According to r2SCAN, a (10-10)-oriented surface of trigonal Nb4V2Mo3 (#164) (thickness t = 7.8 Å) has a work function Φ of 3.83 eV. According to r2SCAN, the (101) surface of SrNi2Si2 (I4/mmm) (11.2 Å film) has a work function Φ of 4.40 eV.